Simulation summary

Sb₂OF₈ (P2/c), recoil-free γ-ray resonance absorption by antimony-121 by r²SCAN+rVV10 => average isomer shift relative to InSb 9.09 mm/s